ordered ReS0.5Se0.5Te, Po on the S site in a sheet, substituted fraction x = 1/6; HSE06 hybrid DFT (remark: doubtful: the cell isn't fully relaxed); calculated widest band gap in the vicinity of the Fermi level 1.728 eV; calculated E_LUMO − E_HOMO 1.728 eV